NaS (space group Cmce, No. 64) by WC → effective mass of electrons 0.57 m₀
V7Mo (space group P4/mmm) by hybrid DFT (HSE06) → density of states within about 0.2 eV of the Fermi energy 1.154 states/eV per atom